compound & space group & case & functional & remark & conduction band minimum below the vacuum level [eV] \\
\hline
W$_5$S$_7$Se$_3$ & Cm & sheet, 2-layer slab & r2SCAN+D3(BJ)-ATM+SOC & doubtful & 3.78 \\
CaHe$_2$ZrF$_6$(110) surface & Fm-3m & 12.1 Å thick layer & hybrid DFT (HSE06) & - & 2.31 \\
BeSiSb$_2$(110) surface & I-42d & 8.2 Å thick layer & LAK & - & 4.60 \\
HfGeO$_4$(100) surface & P4/nbm & 5.1 Å thick layer & r2SCAN+D3(BJ)-ATM & - & 3.56 \\
KHfO3 & C2/c & (110) surface, 7.7 Å film & DFT (r2SCAN) & - & 0.78 \\
In$_3$Al$_2$P$_3$As$_2$(100) surface & Imm2 & 8.2 Å thick layer & WC & - & 3.91 \\
HgZn$_2$SSe$_2$(100) surface & I-4m2 & 4.0 Å thick layer & DFT (r2SCAN) & - & 3.54 \\
PbSnSSe(11-20) surface & R3m & 10.5 Å thick layer & DFT (r2SCAN) & doubtful: the cells may differ in a second way, such as a distortion that only some of them made, so their differences needn't come from the stated change & 3.74 \\
CsLuTe$_2$(11-20) surface & P6$_3$/mmc & 4.4 Å thick layer & hybrid DFT (HSE06) & - & 2.28 \\
LaAl$_3$O$_6$(001) surface & C2/c & 8.2 Å thick layer & hybrid DFT (HSE06) & - & 2.18 \\
Pb4Se3Te & Imm2 & (100) surface, 12.4 Å film & DFT-PBEsol & - & 3.78 \\
RbNaTlBi(11-20) surface & R3m & 10.6 Å thick layer & DFT-PBEsol & - & 2.38 \\
CdSn$_4$Te$_5$(100) surface & I4 & 9.8 Å thick layer & DFT (LDA) & - & 4.28 \\
SnGeBi$_2$Se$_5$(010) surface & Cm & 11.6 Å thick layer & DFT (LDA) & - & 4.03 \\
TlMnVCl$_6$(11-20) surface & P312 & 9.5 Å thick layer & DFT (r2SCAN) & - & 5.61 \\
BaCaCdSb$_2$(100) surface & Cmc2$_1$ & 9.4 Å thick layer & HSE12s & - & 2.84 \\